compound  symmetry  method  heat of formation [eV per atom]
LaMgGeH  P4/nmm  r2SCAN meta-GGA  -0.76